Simulation summary

1. BiSbTe<sub>3</sub>, 2D sheet: LDA VBM depth below vacuum 5.29 eV
2. thortveitite-type Mg2As2O7 (C2/m), (110) surface, 15.5 Å film: PBE VBM depth below vacuum 7.58 eV
3. monoclinic CdHg<sub>2</sub>Zn<sub>2</sub>Te<sub>5</sub> (010) (Cm), 4.4 Å thick: PBE VBM depth below vacuum 5.07 eV
4. BiSbSTe<sub>2</sub>, 2D sheet: PBEsol VBM depth below vacuum 5.29 eV
5. orthorhombic disilicon dinitride oxide (010) (Cmc2<sub>1</sub>), 11.1 Å thick: HSE06@PBE VBM depth below vacuum 7.54 eV
6. rhombohedral bismuth(III) selenide (R-3m), 2D sheet, 2 ML: PBE+D3 VBM depth below vacuum 5.58 eV
7. rock-salt magnesia (110), 7.4 Å thick: rev-vdW-DF2 VBM depth below vacuum 4.78 eV; vs measured: MgO (Fm-3m): ionisation energy 6.7 eV (MIES)
8. cadmium selenide, (110) thin film, approx. thickness 9 Å, Te instead of the outermost Se: PW91 VBM depth below vacuum 5.17 eV
9. orthorhombic ZrGeTe<sub>4</sub> (110) (Cmc2<sub>1</sub>), 3.8 Å thick: HSE06@PBE VBM depth below vacuum 5.35 eV
10. anatase-type zirconium dioxide (110) (I4<sub>1</sub>/amd), 4.3 Å thick: PW91 VBM depth below vacuum 5.36 eV
11. tetragonal niobium phosphide (110) (I4<sub>1</sub>md), 8.2 Å thick: LAK VBM depth below vacuum 3.95 eV
12. SrZrO3 (Pnma), (001) surface, 11.5 Å film: PBEsol VBM depth below vacuum 5.83 eV
13. rhombohedral In<sub>3</sub>Al<sub>2</sub>As<sub>4</sub>Sb (11-20) (R3m), 6.5 Å thick: PBE+D3 VBM depth below vacuum 4.90 eV
14. trigonal In<sub>2</sub>AlP<sub>3</sub> (11-20) (P3m1), 6.1 Å thick: PBEsol VBM depth below vacuum 5.43 eV
15. orthorhombic indium(I) iodide (100) (Cmcm), 9.5 Å thick: r²SCAN+D4 VBM depth below vacuum 5.41 eV
16. Mo<sub>4</sub>Te<sub>3</sub>SSe<sub>4</sub>, 2D sheet: PBEsol (remark: doubtful) VBM depth below vacuum 5.01 eV